First-principles data

Ba2AgScO4 (P4/mmm), at 300 K; r2SCAN meta-GGA; lattice thermal conductivity κL of an individual 100 nm crystallite along the a axis 3.0 W m⁻¹ K⁻¹; lattice thermal conductivity along the b axis within a single 100 nm grain 3.0 W m⁻¹ K⁻¹; κL along c in a single 100 nm grain 2.0 W m⁻¹ K⁻¹
Ba4Ga4SnSe12 (P-421c); r²SCAN+rVV10 and r²SCAN; piezoelectric stress coefficient e33 maximized over crystal orientation 0.04 C m⁻²; maximum longitudinal piezoelectric coefficient d33* 0.7 pC/N; highest piezoelectric d constant for shear deformation 7.8 pC/N; absolute hydrostatic piezoelectric constant dh 0.0 pC/N; longitudinal piezoelectric g constant maximised over direction 6.8 mV m/N; max. coupling kt² 0.0 %
ZrMo2O8 (C2/m); r²SCAN and r²SCAN+rVV10; high-frequency relative permittivity 4.22; ionic permittivity 12.9; RI 2.05; birefringence magnitude 0.189; reflectivity below the band gap 0.119; αe 19.4 Å³ per formula unit
Sr₃Co(CN)₃ (P6₃/m, hexagonal); r2SCAN meta-GGA; Fröhlich coupling constant α for electrons 1.81; stabilisation energy of the electron polaron 76 meV; conduction-band polaron mass 1.3 m0; Fröhlich polaron coupling constant for holes 3.90; binding energy of the hole polaron 168 meV; m_pol (holes) 11 m0
barium strontium titanium oxide BaSrTi₂O₆ (I4mm, tetragonal), inner-shell 3d electrons of Sr atoms, reference: strontium, in space group 225; r2SCAN meta-GGA; core-level-to-VBM binding energy difference 131.70 eV; XPS chemical shift -2.50 eV; initial-state CLS -4.04 eV; screening contribution to ΔEB 1.54 eV
barium tungsten fluoride Ba₂WF₈ (C2/m, monoclinic); r²SCAN+U; energy above the hull (EAH) 28 meV per atom; density ρ 5.02 g/cm^3
TiS3 (Cmcm); r²SCAN+rVV10 and r²SCAN; mean optical dielectric constant 9.56
tungsten molybdenum selenide WMo₂Se₆ (P6̄m2, hexagonal); r²SCAN+rVV10; energy above the hull (EAH) 9 meV per atom; cohesive energy of the solid 4.77 eV per atom; density ρ 7.36 g/cm^3; formation energy with SOC -0.689 eV per atom
MgNiGe (Pnma); r2SCAN meta-GGA; temperature derivative of thermal pressure in the a direction at room temperature 4.0 MPa/K; thermal pressure coefficient along the b axis at room temperature 4.6 MPa/K; temperature derivative of thermal pressure in the c direction at room temperature 4.7 MPa/K
La₃CuSiSe₇ (P6₃, hexagonal), 300 K; r²SCAN+rVV10; phonon frequency below which 50% of the heat is carried 34 cm^-1; phonon frequency below which 90% of the heat is carried 80 cm^-1
MgMnSe2 (P-4m2); r²SCAN+rVV10; root-mean-square displacement of magnesium along the c axis at 298 K 0.129 Å; rms displacement of Mg perpendicular to c at 298 K 0.127 Å; root-mean-square displacement of manganese along the c axis at 298 K 0.125 Å; rms displacement of Mn perpendicular to c at 298 K 0.127 Å; root-mean-square displacement of selenium along the c axis at 298 K 0.119 Å; rms displacement of Se perpendicular to c at 298 K 0.118 Å
mercury beryllium telluride Hg₃BeTe₄ (P4̄3m, cubic); r²SCAN+rVV10; atomic volume 31.2 Å³ per atom
α-BaZr(PO₄)₂, electrons as charge carriers; r²SCAN with spin–orbit coupling; maximum power factor per unit relaxation time (PF/τ) at room temperature 16 ×10¹⁰ W/(m K² s); maximum power factor per unit relaxation time (PF/τ) at 600 K 23 ×10¹⁰ W/(m K² s); maximum power factor per unit relaxation time (PF/τ) at 900 K 24 ×10¹⁰ W/(m K² s)
MgHgZn2S4 (I-42m), at 300 K; r2SCAN meta-GGA; percentage ratio of third-order to harmonic forces under classical thermal sampling 23; four-phonon scattering as a percentage of all scattering of heat-carrying phonons 23; tunnelling contribution as a percentage of thermal conductivity 3
strontium lutetium oxide SrLu₂O₄ (Fd3̄m, cubic); HSE06 hybrid DFT; high-frequency relative permittivity 3.38; RI 1.84; birefringence magnitude 0.000; reflectivity below the band gap 0.087; αe 11.7 Å³ per formula unit
pyrochlore La₂Hf₂O₇; r2SCAN meta-GGA; La phonon band center 129 cm^-1; Hf phonon band center 158 cm^-1; O phonon band center 402 cm^-1
strontium calcium manganese oxide Sr₄Ca₃MnO₈ (R3̄m, rhombohedral); r²SCAN+U (remark: without LO-TO splitting); highest phonon wavenumber at q = 0 (without LO–TO splitting) 469 cm^-1
Sr2ZnSi2O7 (P-421m); r2SCAN meta-GGA (remark: signs depend on the cell's orientation); d14 (SHG) -0.15 pm/V
magnesium cadmium sulfide Mg₄CdS₅ (I4̄m2, tetragonal); HSE06 hybrid DFT; high-frequency relative permittivity 3.99; RI 2.00; birefringence magnitude 0.005; reflectivity below the band gap 0.111; αe 27.7 Å³ per formula unit
monoclinic AlNbO4 (C2/m), Nb 3d core level, reference: niobium, in space group 229; r2SCAN meta-GGA; core-level-to-VBM binding energy difference 204.62 eV; XPS chemical shift 2.32 eV; initial-state CLS 0.23 eV; screening contribution to ΔEB 2.09 eV
SrLaON (R3m, rhombohedral), 600 K; r2SCAN meta-GGA; 50% quantile of the κL-weighted phonon frequency distribution for a 100 nm grain size 87 cm^-1; 90% quantile of the κL-weighted phonon frequency distribution for a 100 nm grain size 202 cm^-1
strontium gadolinium molybdenum oxide Sr₂GdMoO₆ (P2₁/c, monoclinic); r²SCAN+U; highest phonon frequency ω_max 769 cm^-1; first moment of the normalized phonon density of states 290 cm^-1; equivalent Debye temperature for the first phonon frequency moment 556 K; largest phonon band gap 103 cm^-1; zero-point energy 53.9 meV per atom; mass-specific isochoric heat capacity at 298 K 0.394 J/g·K
BiZnO₂F (P4mm, tetragonal), valence-band holes; HSE06 with spin–orbit coupling; 900 K Seebeck coefficient when doped to 1e+18 carriers per cubic centimeter 704 μV K⁻¹; 900 K Seebeck coefficient when doped to 1e+19 carriers per cubic centimeter 505 μV K⁻¹; 900 K Seebeck coefficient when doped to 1e+20 carriers per cubic centimeter 307 μV K⁻¹; 900 K Seebeck coefficient when doped to 1e+21 carriers per cubic centimeter 117 μV K⁻¹
Zr4N (Cmce); r2SCAN meta-GGA (remark: without LO-TO splitting); highest phonon wavenumber at q = 0 (without LO–TO splitting) 535 cm^-1